First-principles data

With DFT (r2SCAN), we obtain for tetragonal LaZn2Ge [#123] a mean Bader basin volume (La) of 21.6 Å³, a mean Bader basin volume (Zn) of 19.9 Å³ and a mean Bader basin volume (Ge) of 25.3 Å³.
Calculations on tetragonal TaNi2Pd [#139] with DFT (r2SCAN) yield a mean Bader basin volume (Ta) of 12.8 Å³, a mean Bader basin volume (Ni) of 12.0 Å³ and a mean Bader basin volume (Pd) of 15.6 Å³.
Calculations on tetragonal CrRhSbO6 [#102] with r2SCAN+U yield a mean Bader basin volume (Cr) of 7.5 Å³, a mean Bader basin volume (Rh) of 10.9 Å³, a mean Bader basin volume (Sb) of 9.0 Å³ and a mean Bader basin volume (O) of 11.4 Å³.
With DFT (r2SCAN), we obtain for monoclinic CsIn5S8 [#12] a mean Bader basin volume (Cs) of 36.3 Å³, a mean Bader basin volume (In) of 15.7 Å³ and a mean Bader basin volume (S) of 28.4 Å³.
Calculations on hexagonal Sc2RuIn3 [#194] with DFT (r2SCAN) yield a mean Bader basin volume (Sc) of 13.9 Å³, a mean Bader basin volume (Ru) of 25.5 Å³ and a mean Bader basin volume (In) of 23.6 Å³.
Calculations on orthorhombic Sc2MgPd2 [#71] with DFT (r2SCAN) yield a mean Bader basin volume (Sc) of 12.5 Å³, a mean Bader basin volume (Mg) of 7.1 Å³ and a mean Bader basin volume (Pd) of 31.6 Å³.
With r2SCAN+rVV10, we obtain for FrTlS4 [P1] a mean Bader basin volume (Fr) of 40.9 Å³, a mean Bader basin volume (Tl) of 31.8 Å³ and a mean Bader basin volume (S) of 27.8 Å³.
With r2SCAN+rVV10, we obtain for monoclinic C14H8AgN5 [#15] a mean Bader basin volume (Ag) of 19.5 Å³, a mean Bader basin volume (C) of 10.1 Å³, a mean Bader basin volume (N) of 17.7 Å³ and a mean Bader basin volume (H) of 5.8 Å³.
With DFT (r2SCAN), we obtain for monoclinic NiPdZn4 [#12] a mean Bader basin volume (Ni) of 12.8 Å³, a mean Bader basin volume (Pd) of 17.1 Å³ and a mean Bader basin volume (Zn) of 12.2 Å³.
Calculations on Mn2TaSe6 [C2/m] with r2SCAN+rVV10 yield a mean Bader basin volume (Mn) of 10.4 Å³, a mean Bader basin volume (Ta) of 13.3 Å³ and a mean Bader basin volume (Se) of 27.3 Å³.
Calculations on cubic MnIrCuGa [#216] with DFT (r2SCAN) yield a mean Bader basin volume (Mn) of 10.8 Å³, a mean Bader basin volume (Ir) of 19.8 Å³, a mean Bader basin volume (Cu) of 11.2 Å³ and a mean Bader basin volume (Ga) of 11.9 Å³.
Calculations on tetragonal Sc2TaAg [#123] with DFT (r2SCAN) yield a mean Bader basin volume (Sc) of 12.2 Å³, a mean Bader basin volume (Ta) of 29.8 Å³ and a mean Bader basin volume (Ag) of 25.8 Å³.
Calculations on tetragonal VFePd14 [#123] with DFT (r2SCAN) yield a mean Bader basin volume (V) of 9.8 Å³, a mean Bader basin volume (Fe) of 10.5 Å³ and a mean Bader basin volume (Pd) of 15.3 Å³.
With DFT (r2SCAN), we obtain for monoclinic LiPb2PdO6 [#14] a mean Bader basin volume (Li) of 3.1 Å³, a mean Bader basin volume (Pb) of 15.5 Å³, a mean Bader basin volume (Pd) of 10.5 Å³ and a mean Bader basin volume (O) of 12.3 Å³.
With r2SCAN+rVV10, we obtain for orthorhombic ScOBr (scandium oxide bromide) [#59] a mean Bader basin volume (Sc) of 9.2 Å³, a mean Bader basin volume (O) of 14.3 Å³ and a mean Bader basin volume (Br) of 37.0 Å³.
Calculations on Hf4AgIn [Cmmm] with DFT (r2SCAN) yield a mean Bader basin volume (Hf) of 19.2 Å³, a mean Bader basin volume (Ag) of 23.8 Å³ and a mean Bader basin volume (In) of 24.9 Å³.
With DFT (r2SCAN), we obtain for orthorhombic CuAu3Ga2 [#59] a mean Bader basin volume (Cu) of 12.2 Å³, a mean Bader basin volume (Au) of 20.0 Å³ and a mean Bader basin volume (Ga) of 12.9 Å³.
With DFT (r2SCAN), we obtain for tetragonal CePu2PN5 [#140] a mean Bader basin volume (Ce) of 17.3 Å³, a mean Bader basin volume (Pu) of 16.1 Å³, a mean Bader basin volume (P) of 3.5 Å³ and a mean Bader basin volume (N) of 12.7 Å³.
Calculations on hexagonal Sr2Ga3Al [#187] with DFT (r2SCAN) yield a mean Bader basin volume (Sr) of 21.1 Å³, a mean Bader basin volume (Ga) of 31.7 Å³ and a mean Bader basin volume (Al) of 20.1 Å³.
Calculations on MnAuZn [P-62m] with DFT (r2SCAN) yield a mean Bader basin volume (Mn) of 12.3 Å³, a mean Bader basin volume (Au) of 21.9 Å³ and a mean Bader basin volume (Zn) of 13.6 Å³.
With r2SCAN+rVV10, we obtain for orthorhombic BaHgGeS4 [#40] a mean Bader basin volume (Ba) of 26.9 Å³, a mean Bader basin volume (Hg) of 24.5 Å³, a mean Bader basin volume (Ge) of 12.6 Å³ and a mean Bader basin volume (S) of 29.9 Å³.
Calculations on rhombohedral Y2CuZn16 [#160] with DFT (r2SCAN) yield a mean Bader basin volume (Y) of 16.3 Å³, a mean Bader basin volume (Cu) of 14.7 Å³ and a mean Bader basin volume (Zn) of 15.2 Å³.
Calculations on orthorhombic Ba3NbAs4 [#62] with r2SCAN+rVV10 yield a mean Bader basin volume (Ba) of 28.7 Å³, a mean Bader basin volume (Nb) of 18.2 Å³ and a mean Bader basin volume (As) of 36.2 Å³.
With r2SCAN+rVV10, we obtain for trigonal NaTlZrBr6 [#163] a mean Bader basin volume (Na) of 9.4 Å³, a mean Bader basin volume (Tl) of 32.6 Å³, a mean Bader basin volume (Zr) of 12.8 Å³ and a mean Bader basin volume (Br) of 40.7 Å³.